First-principles data

Compound, Symmetry, Case, Method, Vacuum work function [eV]
SrGe, -, "(001)-oriented film, about 10 Å thick, with Ba for the outermost Sr", SCAN+rVV10, 2.58
La2Pd6Sn (10-11), P-3m1, 3.9 Å film, HSE06, 3.04
CaY2Au3, P4/mmm, "(110) surface, 10.1 Å film", HSE06, 3.17
W3B (0 1 0), Cmcm, 4.6 Å film, GGA-PBEsol, 4.92
Ta8Pt (1 0 0), I4/mmm, 9.6 Å film, r²SCAN, 3.88
YNi2Ga, -, "(11-20)-oriented film, about 12 Å thick (on the ordered crystal's own axes)", vdW-DF-cx, 4.24
Au8Ga3Sn2, C2/m, "(100) surface, 13.4 Å film", GGA-PBEsol, 4.56
Ta2AgF12, P-1, "isolated sheet, 1 layer", r²SCAN+D3(BJ), 8.85